In-Ga-Zn oxide (amorphous, 1:1:4 metal atomic ratio), metal atom (of those within 4 Å) whose 1s level changes most at interstitial H (charge +1) / LAK ΔSCF on r²SCAN geometries (remark: not checked against measurements; a learned potential made the glass; without the cell's charged background, about 0.2 eV higher per unit of positive charge; most sites include a lasting rearrangement of the glass) / mean In 3d core-level binding-energy shift over 4 In sites (relative to the In mean in the defect-free film) 0.45 eV / In 3d BE shift vs. the defect-free film's In mean (lowest of 4 In sites) 0.11 eV / XPS binding-energy shift of In 3d from the indium average in the defect-free film (highest value among 4 sites where the probed atom is In) 0.77 eV
a-InGaZnO4, metal with a share of the trapped electrons at interstitial H (charge -1; with two electrons trapped on metals) / HSE06 ΔSCF on r²SCAN geometries (remark: not checked against measurements; a learned potential made the glass; without the cell's charged background, about 0.2 eV higher per unit of positive charge; some sites may ionize in a larger cell; some sites aren't minima in HSE06; most sites include a lasting rearrangement of the glass; most sites are probably less stable than at charge +1) / mean In 3d core-level binding-energy shift over 67 In sites (relative to the In mean in the defect-free film) -0.54 eV / In 3d BE shift vs. the defect-free film's In mean (lowest of 67 In sites) -1.40 eV / XPS binding-energy shift of In 3d from the indium average in the defect-free film (highest value among 67 sites where the probed atom is In) 0.36 eV / site-averaged In 3d CLS in 2-fold oxygen coordination (3 sites, site BE minus mean In BE in the defect-free film) -0.51 eV / site-averaged In 3d CLS in 3-fold oxygen coordination (18 sites, site BE minus mean In BE in the defect-free film) -0.39 eV / site-averaged In 3d CLS in 4-fold oxygen coordination (32 sites, site BE minus mean In BE in the defect-free film) -0.61 eV
non-crystalline In-Ga oxide of metal composition In:Ga = 1:1, In atom (with a share of the trapped electrons; neighbours O at 2.14, 2.16, 2.30, 2.31 and 2.38 Å; nearest metal In at 3.02 Å; 3.11 Å from the defect) at interstitial H (charge -1; as a hydroxyl; nearest metals Ga at 2.4 Å, Ga at 2.4 Å, Ga at 2.6 Å, In at 2.9 Å and In at 3.1 Å) / r²SCAN ΔSCF (remark: not checked against measurements; a learned potential made the glass; it may ionize in a larger cell; metals trap two of the electrons, and in HSE06 such forms are almost never as stable as charge +1; includes a lasting rearrangement of the glass; without the cell's charged background, about 0.2 eV higher per unit of positive charge) / In 3d core-level shift (CLS) from the mean In binding energy in the pristine film -0.08 eV
In2O3(001) (bixbyite, Ia-3) with an amorphous Al2O3 overlayer, In atom (bonded to 6 O at 2.12 to 2.24 Å; 5.9 Å into the bixbyite In2O3 from the interface) in a stack / PBEsol ΔSCF on HSE06 geometries (remark: atoms' shifts narrowly missed their lab check; one small model of the interface) / core-level In 3d binding-energy shift (relative to the mean line inside the bixbyite In2O3) 0.04 eV / initial-state part of the In 3d shift (relative to the mean line inside the bixbyite In2O3) 0.04 eV / final-state (screening) part of the In 3d shift (relative to the mean line inside the bixbyite In2O3) 0.00 eV
In-Ga-Zn oxide (amorphous, 3:2:1 metal atomic ratio), In atom (with a share of the trapped electrons; neighbours O at 2.04, 2.21, 2.39 and 2.39 Å; H at 1.89 Å; nearest metal Ga at 2.68 Å; 1.74 Å from the defect) at an O vacancy holding one H (charge -1; as H on metal; the missing O was bonded to 3 In and 1 Ga; nearest metals Ga at 1.6 Å, In at 1.7 Å, In at 2.3 Å, In at 2.5 Å and Ga at 3.7 Å) / LAK ΔSCF on r²SCAN geometries (remark: not checked against measurements; a learned potential made the glass; it may ionize in a larger cell; metals trap two of the electrons, and in HSE06 such forms are almost never as stable as charge +1; without the cell's charged background, about 0.2 eV higher per unit of positive charge) / In 3d core-level shift (CLS) from the mean In binding energy in the pristine film -0.49 eV
In-Ga-Zn oxide (amorphous, 2:2:1 metal atomic ratio), In atom (with a share of the trapped electrons; neighbours O at 2.15, 2.19, 2.20 and 2.20 Å; nearest metal Ga at 2.57 Å; 2.91 Å from the defect) at interstitial H (charge -1; as a hydroxyl; nearest metals Ga at 2.3 Å, In at 2.7 Å, Ga at 2.9 Å, In at 2.9 Å and Ga at 2.9 Å) / r²SCAN ΔSCF (remark: not checked against measurements; a learned potential made the glass; metals trap two of the electrons, and in HSE06 such forms are almost never as stable as charge +1; without the cell's charged background, about 0.2 eV higher per unit of positive charge) / In 3d core-level shift (CLS) from the mean In binding energy in the pristine film -0.35 eV
bixbyite In2O3 (space group Ia-3), vacancy of In next to a vacancy of O, charge -1, on the In site with 6 O at 2.13 to 2.23 Å, atom: In with 5 O at 2.10 to 2.14 Å, 2.4 Å from the defect / HSE06 ΔSCF on r²SCAN geometries (remark: such values missed their lab check, which had only other elements) / In 3d core-level shift relative to the same site in the perfect crystal 0.42 eV / In 3d binding energy minus its site-averaged value in the defect-free lattice 0.38 eV
non-crystalline In-Zn oxide of metal composition In:Zn = 2:1, In atom (neighbours O at 2.02, 2.08, 2.16 and 2.18 Å; H at 1.85 Å; nearest metal In at 3.17 Å; 1.85 Å from the defect) at an O vacancy holding one H (charge -1; as H on metal; the missing O was bonded to 3 In; nearest metals In at 1.5 Å, In at 2.1 Å, In at 2.4 Å, Zn at 2.4 Å and In at 3.6 Å) / r²SCAN ΔSCF (remark: not checked against measurements; a learned potential made the glass; it may ionize in a larger cell; metals trap two of the electrons, and in HSE06 such forms are almost never as stable as charge +1; includes a lasting rearrangement of the glass; without the cell's charged background, about 0.2 eV higher per unit of positive charge) / In 3d core-level shift (CLS) from the mean In binding energy in the pristine film -0.16 eV